DFT results

| formula | space group | theory | formation energy [eV per atom] |
|---|---|---|---|
| Cd1 Cu2 Se6 | Pnnm | r2SCAN | -0.2 |